α-cristobalite SiO2(101) surface with a coverage of 4.9 F/nm², etch step (*O)SiF3 + HF(g) → *OH + SiF4(g) (HF breaking the last Si-O back bond; once the site has reacted with 2 HF), supercell cross-section 1.63 nm²
functional: RPBE//r2SCAN+rVV10
remark: not checked against measurements
E_ads of the reactant (negative if bound): 0.08 eV
net energy change from isolated reactants to isolated products: -0.46 eV
reaction energy ΔE at the most favourable site found (isolated reactants to isolated products): -0.56 eV
energy of reaction from infinitely separated reactants to surface-bound products prior to desorption: -0.30 eV
desorption energy of the gas-phase product: -0.17 eV